Computed values

| Formula | Space group | Case | Theory | Remark | Result |
|---|---|---|---|---|---|
| wurtzite AlN | - | Si_N defect, charge -1, no free-carrier scattering, 1e20 defects/cm³, averaged over directions | HSE06 (partly with r²SCAN force constants) + T-matrix and Boltzmann transport | the same calculation in r2SCAN missed its lab check on dopants that give free carriers; the defect's scattering is probably a little low; the change in the bonds probably reaches beyond the atoms calculated | reduction of the lattice thermal conductivity at 300 K 58 %; added thermal resistivity at 300 K 4.1 m K/kW |
| 3C-SiC | F-43m | Ti on Si's site, neutral, 1e20 defects/cm³ | r²SCAN + T-matrix and Boltzmann transport | this method missed its lab check; may not be converged in the phonon mesh | reduction of the lattice thermal conductivity at 300 K 44 %; added thermal resistivity at 300 K 1.6 m K/kW |
| wurtzite GaN | P63mc | Ir on Ga's site, charge +2, no free-carrier scattering, 1e20 defects/cm³, averaged over directions | PBEsol (partly with r²SCAN force constants) + T-matrix and Boltzmann transport | the same calculation in r2SCAN missed its lab check on dopants that give free carriers; the defect's scattering is probably a little low; from a small supercell, whose images affect the defect strongly | reduction of the lattice thermal conductivity at 300 K 64 %; added thermal resistivity at 300 K 8.0 m K/kW |
| zinc-blende GeSi | F-43m | Ru on Si's site, ordered model, neutral, 1e20 defects/cm³ | r²SCAN + T-matrix and Boltzmann transport | this method missed its lab check; the real, disordered material conducts heat much less well | reduction of the lattice thermal conductivity at 300 K 57 %; added thermal resistivity at 300 K 10 m K/kW |
| cubic diamond (C) | - | Al_C defect, charge -1, no free-carrier scattering, 1e20 defects/cm³ | r²SCAN + T-matrix and Boltzmann transport | this method missed its lab check on dopants that give free carriers | reduction of the lattice thermal conductivity at 300 K 67 %; added thermal resistivity at 300 K 0.86 m K/kW |
| ZnInGaO4 | R3m | Cr_In defect, ordered model, neutral, 3 unpaired electrons, 1e20 defects/cm³, averaged over directions | PBEsol (partly with r²SCAN force constants) + T-matrix and Boltzmann transport | the same calculation in r2SCAN missed its lab check; leaves out scattering by the defect's spin or reorientation; the real, disordered material conducts heat much less well; probably a little high, from the phonon mesh | reduction of the lattice thermal conductivity at 300 K 6.2 %; added thermal resistivity at 300 K 2.9 m K/kW |
| beta-Si3N4 | - | Mg_Si defect, charge -2, no free-carrier scattering, 1e20 defects/cm³, averaged over directions | HSE06 (partly with r²SCAN force constants) + T-matrix and Boltzmann transport | the same calculation in r2SCAN missed its lab check on dopants that give free carriers; the defect's scattering is probably a little low; this method makes the pure crystal's conductivity far too high; a defect's relative effect may be much too large | reduction of the lattice thermal conductivity at 300 K 48 % |
| periclase (MgO) | - | B_Mg defect, neutral, 1 unpaired electron, B relaxed off the site, 1e20 defects/cm³ | r²SCAN + T-matrix and Boltzmann transport | this method missed its lab check; leaves out scattering by the defect's spin or reorientation | reduction of the lattice thermal conductivity at 300 K 25 %; added thermal resistivity at 300 K 6.2 m K/kW |
| zinc-blende GaAs | F-43m | S on As's site, charge +1, no free-carrier scattering, 1e20 defects/cm³ | HSE06 (partly with r²SCAN force constants) + T-matrix and Boltzmann transport | the same calculation in r2SCAN missed its lab check on dopants that give free carriers; the defect's scattering is probably a little low | reduction of the lattice thermal conductivity at 300 K 15 %; added thermal resistivity at 300 K 3.9 m K/kW |
| α-Ga2O3 | R-3c | Li_i defect, charge +1, no free-carrier scattering, 1e20 defects/cm³, averaged over directions | r²SCAN + T-matrix and Boltzmann transport | this method missed its lab check on dopants that give free carriers; the defect's scattering is probably a little low | reduction of the lattice thermal conductivity at 300 K 6.1 %; added thermal resistivity at 300 K 4.0 m K/kW |
| α-Al2O3 | R-3c | F_i defect, charge -1, no free-carrier scattering, 1e20 defects/cm³, averaged over directions | r²SCAN + T-matrix and Boltzmann transport | this method missed its lab check on dopants that give free carriers; the defect's scattering is probably a little low | reduction of the lattice thermal conductivity at 300 K 17 %; added thermal resistivity at 300 K 5.1 m K/kW |
| ZB InP | - | La_In defect, neutral, 1e20 defects/cm³ | r²SCAN + T-matrix and Boltzmann transport | this method missed its lab check | reduction of the lattice thermal conductivity at 300 K 68 %; added thermal resistivity at 300 K 33 m K/kW |
| monoclinic HfO2 | - | Ni_i defect, charge +2, no free-carrier scattering, 1e20 defects/cm³, averaged over directions | PBEsol (partly with r²SCAN force constants) + T-matrix and Boltzmann transport | the same calculation in r2SCAN missed its lab check on dopants that give free carriers; the defect's scattering is probably a little low; the host's anharmonic force constants fit less well than usual | reduction of the lattice thermal conductivity at 300 K 14 %; added thermal resistivity at 300 K 12 m K/kW |
| cubic BAs | F-43m | Fe on B's site, charge +1, no free-carrier scattering, 1e20 defects/cm³ | HSE06 (partly with r²SCAN force constants) + T-matrix and Boltzmann transport | the same calculation in r2SCAN missed its lab check on dopants that give free carriers; from a small supercell, whose images affect the defect strongly | reduction of the lattice thermal conductivity at 300 K 90 %; added thermal resistivity at 300 K 5.3 m K/kW |
| zinc blende GaP | F-43m | Y_Ga defect, neutral, 1e20 defects/cm³ | HSE06 (partly with r²SCAN force constants) + T-matrix and Boltzmann transport | the same calculation in r2SCAN missed its lab check; from a small supercell, whose images affect the defect strongly | reduction of the lattice thermal conductivity at 300 K 69 %; added thermal resistivity at 300 K 19 m K/kW |
| cubic AlAs | - | O_As defect, charge +1, O relaxed off the site, no free-carrier scattering, 1e20 defects/cm³ | r²SCAN + T-matrix and Boltzmann transport | this method missed its lab check on dopants that give free carriers; the defect's scattering is probably a little low | reduction of the lattice thermal conductivity at 300 K 67 %; added thermal resistivity at 300 K 21 m K/kW |